Simulation summary

amorphous InGaZnO4 generated with a cooling rate of 270 K/ps, O atom (bonded to 2 In and 1 Zn; to 3 In and 1 Zn without the defect; 2.74 Å from the defect) at an O vacancy (charge 0; the missing O was bonded to 2 In, 1 Ga and 1 Zn; nearest metals Ga at 1.5 Å, Zn at 2.2 Å, In at 2.3 Å, In at 2.8 Å and Ga at 3.3 Å)
functional: r2SCAN
remark: not checked against measurements; a learned potential made the glass; with the core hole its sign may differ
O 1s binding energy shift in the initial-state approximation, relative to the O mean in the pristine film: -0.16 eV
initial-state chemical shift of the O 1s XPS binding energy from the same atom's defect-free value: 0.12 eV